DFT results

- Pb2O3 (Pmn2_1, No. 31): G0W0@r²SCAN calculated G0W0 band gap 2.04 eV